{"compound": "Na2MgSc2Te5", "space_group": "P3m1", "method": "the RPA on a reaction (on r2SCAN's orbitals)", "energy to give off solid Te by the RPA [eV per Te atom]": 2.02}
{"compound": "CaGeTe2", "space_group": "Pm", "method": "the RPA on a reaction (on r2SCAN's orbitals)", "energy to give off solid Te by the RPA [eV per Te atom]": -0.15}